WOF4* → WOF3* + F* on Cl-precovered, Si-terminated tetragonal WSi2(112) (6.4 Cl/nm²), 1.24 nm² cell; rev-vdW-DF2 (remark: the layer has a lower arrangement that the search missed; the surface itself rearranges; may include a further rebuilding of the surface); tungsten-fluorine distance in the activated complex (bond being broken): 2.79 Å; modulus of the imaginary harmonic frequency of the transition structure on a rigid slab: 47 cm⁻¹; net charge on the adsorbate at the saddle point (Bader partitioning): -0.54 e; zero-point vibrational energy correction to the forward reaction barrier: -0.02 eV